Calculated properties

HSE06 run on MgAg2Cu in I4/mmm, no. 139, -1.2% biaxial strain in the (110) plane finished: average volume per atom = 16.2 Å³/atom
PBEsol+D3(BJ) run on PbCd5Te5S in R3, no. 146 finished: E_form = -0.23 eV atom⁻¹
DD-RSH-CAM run on Hf2TiS6 in P-3m1, no. 164, -1% biaxial strain in the (0001) plane finished: computed minimum direct band gap = 1.689 eV
SevenNet-0 (machine-learned potential) run on Ta4VC2N3 in P3m1, no. 156 finished: average volume per atom = 10.9 Å³/atom
PBEsol run on MgZr2Ti in P4/mmm, no. 123 finished: wavenumber of the lowest-lying optical phonon at the Brillouin zone centre (negative if imaginary) = 111.1 1/cm, phonon resistivity ρph perpendicular to c at T = 300 K = 35.94 uOhm cm, phonon-limited electrical resistivity ρc at 300 K = 54.66 uOhm cm, dimensionless electron–phonon coupling λel-ph = 0.563, electronic mean free path at T = 300 K = 3.779 nm
r2SCAN0 run on ordered MgS0.2Te0.8 in R3m, no. 160 finished: computed band gap = 3.71 eV
HSE06 run on TaNb2N3 in P31m, no. 157 finished: computed band gap = 0.00 eV
HSE06 run on ZrNbGe2Sb2 in P4mm, no. 99 finished: E_form = -0.57 eV atom⁻¹
RPA@r2SCAN run on Nb2GaC in R-3m, no. 166 finished: E_form = -0.53 eV atom⁻¹
HSE06 run on AlSnTe3 in P-31m, no. 162 finished: computed minimum direct band gap = 1.331 eV
LDA run on MgInBr2Cl in P4/mmm, no. 123 finished: E_form = -1.42 eV atom⁻¹
MS2 run on PtIrNi2Al4 in Pmm2, no. 25 finished: computed band gap = 0.00 eV
LDA+SOC run on WGe in P213 finished: DOS near EF (about ±0.2 eV) = 0.613 states/eV per atom
HSE06 run on WMo2 in P4/mmm, no. 123 finished: computed band gap = 0.00 eV
PBEsol run on Ta2WNbP4 in P-6m2 finished: DOS near EF (about ±0.2 eV) = 0.314 states/eV per atom, Voigt–Reuss–Hill shear modulus = 139.4 GPa, E_VRH = 345.5 GPa, c11 = 328.4 GPa, c12 = 116.9 GPa, c13 = 174.2 GPa
PET-OMat-S+D3(BJ) (machine-learned potential) run on Rb2Sn2SbBi in Cm finished: average volume per atom = 39.2 Å³/atom